DFT results

r2SCAN run on GdIn7Se19S in P21 (remark: the magnetic order is undecided) finished: largest atomic moment = 6.95 μB, magnetisation = 0.10 T, lead of parallel spins over the best other order = 0.0 meV per magnetic atom
r2SCAN run on Ta₄FeCo₃Ge₄ in P4̄3m finished: volume = 15.3 Å³/atom
r2SCAN run on Ni, hydrogen interstitial finished: binding energy of one added H atom = -0.22 eV, volume that one added H atom takes up = 2.1 Å³, change of the cell's net moment with one H atom added = -0.63 μB, net moment lost on adding one H atom = 0.63 μB
r2SCAN run on MoGa₃Al in R3̄m finished: calculated band gap = 0.00 eV
G0W0 from r²SCAN, with spin-orbit coupling where it matters, at 300 K run on ZnHfN₂ in P3m1, start: r²SCAN, carriers: holes finished: density-of-states mass of the holes by G0W0 = 0.68 mₑ
the study of adsorption in HSE06 (starting from r²SCAN's structures) run on BaGe₂O₅ (0 0 1) in Cmce finished: adsorption energy of CO by HSE06 = -0.12 eV
HSE06 run on KBa2AlO4 in P213 finished: calculated least direct gap = 5.06 eV
r2SCAN run on AlIrO3 in P63/mmc finished: formation energy = -1.96 eV/atom
r²SCAN+rVV10 run on MoB₄ in R3̄m finished: density = 5.62 g/cm³, energy above competing phases = 47 meV/atom, cohesive energy = 6.47 eV/atom, states at Fermi level = 0.16 per eV per atom; vs experiment: MoB4 (hexagonal): density 6.18 g/cm³ (theoretical density from lattice)
r2SCAN run on PrCuS₂ in P2₁/c finished: bulk modulus = 78 GPa
r2SCAN run on Ag7CrO12 in F-43m, (111) surface, no spin finished: surface energy = 0.57 J/m2
a fit to the RPA's screening (on r²SCAN's bands) run on Ba2CdAs2 in Pnma finished: inverse range of the screening = 1.14 Å⁻¹